DFT results

DFT-PBE gives Cd3CTe (space group Pmmm, no. 47) a unit-cell parameter a of 3.837 Å, a cell parameter along the c axis of 7.081 Å, a density of 6.682 g cm⁻³ and an average nearest-neighbor distance of 2.451 Å.